Task: estimate the DFT-PBEsol result for Ge substituting for B (site 1 of 2) in YAB (YAl3B4O12) (space group R32) (1 in 8).
Answer: total spin magnetic moment of the cell 1 Bohr magnetons

Q: What does DFT-r2SCAN give for a selenium substitutional on carbon in antifluorite Mg2C (1 in every 16 substituted) (remark: doubtful: the moment doesn't fit the electron count, so bands are partly filled on this k-mesh)?
A: The total spin magnetic moment of the cell is 0.816 Bohr magnetons and the maximum site-projected spin moment is 0.006 Bohr magnetons.

Q: What does r2SCAN+rVV10 give for Si substituting for Bi in BiCrO3 (space group Pnma) (1 in 8) (remark: not the ground state)?
A: The total spin magnetic moment of the cell is 23 Bohr magnetons and the maximum site-projected spin moment is 2.519 Bohr magnetons.

Task: estimate the DFT-r2SCAN result for an arsenic substitutional on tellurium in Li8N2Te (space group I41md) (1 in every 4 substituted) (remark: doubtful: the moment doesn't fit the electron count, so bands are partly filled on this k-mesh).
Answer: total spin magnetic moment of the cell 0.668 Bohr magnetons and maximum site-projected spin moment 0.080 Bohr magnetons

Q: What does DFT (LDA) give for a bismuth substitutional on hafnium in HfSe (space group I41md) (1 in every 18 substituted) (remark: doubtful)?
A: The total spin magnetic moment of the cell is 0.406 Bohr magnetons and the maximum site-projected spin moment is 0.039 Bohr magnetons.

Q: What does DFT-PBEsol give for a tellurium substitutional on indium in wolframite-type InVO4 (space group P2/c) (1 in every 4 substituted)?
A: The total spin magnetic moment of the cell is 1 Bohr magnetons and the maximum site-projected spin moment is 0.414 Bohr magnetons.

Task: estimate the DFT (LDA) result for a neutral Mn vacancy in Mn2GeI6 (space group P-31m) (27-atom cell) (remark: not the ground state).
Answer: total spin magnetic moment of the cell 23 Bohr magnetons and maximum site-projected spin moment 4.590 Bohr magnetons

Task: estimate the DFT-r2SCAN result for a neutral interstitial hydrogen atom in BaMnPtO6 (space group P312) (27-atom host supercell).
Answer: total spin magnetic moment of the cell 4 Bohr magnetons and maximum site-projected spin moment 2.433 Bohr magnetons

Task: estimate the PBEsol+D3(BJ) result for a neutral Si vacancy in K2Mg2Si2O7 (space group P-31m) (39-atom cell).
Answer: total spin magnetic moment of the cell 4 Bohr magnetons and maximum site-projected spin moment 0.957 Bohr magnetons

Q: What does WC give for a gold substitutional on cadmium in TlCdZrF7 (space group Cmcm) (1 in every 4 substituted)?
A: The total spin magnetic moment of the cell is 1 Bohr magnetons and the maximum site-projected spin moment is 0.615 Bohr magnetons.

Task: estimate the DFT-PBEsol result for a manganese substitutional on copper in BeCu2SiTe4 (space group I-42m) (1 in every 8 substituted) (remark: doubtful: the moment doesn't fit the electron count, so bands are partly filled on this k-mesh).
Answer: total spin magnetic moment of the cell 4.372 Bohr magnetons and maximum site-projected spin moment 3.904 Bohr magnetons

Task: estimate the DFT-r2SCAN result for a boron substitutional on oxygen (4-fold site) in Pb3O4 (space group Pbam) (1 in every 16 substituted).
Answer: total spin magnetic moment of the cell 1 Bohr magnetons and maximum site-projected spin moment 0.309 Bohr magnetons

Task: estimate the DFT-r2SCAN result for a germanium substitutional on vanadium (site 1 of 2) in BaV2O6 (space group C222) (1 in every 6 substituted).
Answer: total spin magnetic moment of the cell 1 Bohr magnetons and maximum site-projected spin moment 0.435 Bohr magnetons

Task: estimate the r2SCAN+D4 result for a neutral indium monovacancy (4-fold site) in MgCdIn4O8 (space group R3m) (28-atom host supercell).
Answer: total spin magnetic moment of the cell 3 Bohr magnetons and maximum site-projected spin moment 0.571 Bohr magnetons

Task: estimate the BEEF-vdW result for Zn substituting for Al in CuAlBr4 (space group P-42c) (1 in 4) (remark: doubtful).
Answer: total spin magnetic moment of the cell 0.999 Bohr magnetons

Q: What does mTASK give for Cr substituting for Ni in wolframite-type NiMoO4 (space group P2/c) (1 in 4) (remark: not the ground state; doubtful: the moment doesn't fit the electron count, so bands are partly filled on this k-mesh)?
A: The total spin magnetic moment of the cell is 8.687 Bohr magnetons and the maximum site-projected spin moment is 3.139 Bohr magnetons.

Task: estimate the DFT-r2SCAN result for a titanium substitutional on tantalum in KLa2TaO6 (space group R3) (1 in every 4 substituted).
Answer: total spin magnetic moment of the cell 1 Bohr magnetons and maximum site-projected spin moment 0.290 Bohr magnetons

Task: estimate the DFT-HSE06 result for a silver substitutional on copper (next to 3 Co and 9 Cu) in CoNi4Cu3 (space group P3m1) (dopant: Ag, 16.7%) (remark: doubtful: differences from other cells or methods may come from unequal k-meshes, smearings or other settings).
Answer: total spin magnetic moment of the cell 11.3 Bohr magnetons

Task: estimate the DFT-PBEsol result for a neutral barium monovacancy (12-fold site) in Ba3Al2Sn3 (space group P21/m) (32-atom host supercell) (remark: doubtful).
Answer: total spin magnetic moment of the cell 0.355 Bohr magnetons and maximum site-projected spin moment 0.018 Bohr magnetons

Q: What does r2SCAN+D3(BJ) give for neutral antisite zinc on the germanium sublattice in Rb2ZnGe (space group Cmcm) (32-atom host supercell)?
A: The total spin magnetic moment of the cell is 1.997 Bohr magnetons and the maximum site-projected spin moment is 0.147 Bohr magnetons.

Task: estimate the MS1 result for a hydrogen substitutional on oxygen (site 1 of 3) in theta-Al2O3 (dopant: H, 8.33%).
Answer: total spin magnetic moment of the cell 1 Bohr magnetons and maximum site-projected spin moment 0.158 Bohr magnetons

Task: estimate the SCAN+rVV10 result for neutral interstitial oxygen in KCr3O8 (space group P-1) (36-atom host supercell).
Answer: total spin magnetic moment of the cell 9.001 Bohr magnetons and maximum site-projected spin moment 2.686 Bohr magnetons

Task: estimate the PBEsol+SOC result for a gold substitutional on vanadium in scheelite-type YVO4 (1 in every 4 substituted) (remark: doubtful: the moment doesn't fit the electron count, so bands are partly filled on this k-mesh).
Answer: total spin magnetic moment of the cell 1.868 Bohr magnetons, maximum site-projected spin moment 0.412 Bohr magnetons and maximum absolute m_orb over all atomic sites 0.027 Bohr magnetons

Task: estimate the r2SCAN+rVV10 result for a neutral Ba vacancy (site 1 of 2) in BaWN3 (space group P1) (30-atom cell) (remark: doubtful: the run may have ended in a false, metastable or unconverged electronic or spin state).
Answer: total spin magnetic moment of the cell 2 Bohr magnetons